Calculated properties

| Crystal | Case | Theory | Si–As separation averaged over 4 neighbours of the defect's silicon atom (64-site supercell, single-k-point sampling) [Å] | Total spin moment m_spin [μB] |
|---|---|---|---|---|
| CuAu-type InGaAs2 | vacancy–Si complex (V(Ga)–Si(In)), (001)-layered In/Ga ordering (the real material is mostly random), -2 charge state, C1 defect symmetry | r2SCAN | 2.415 | 0 |